Calculated properties

According to r2SCAN, Cs2PdBr4 (P4/mmm) has an ε∞ (r2SCAN) of 2.87.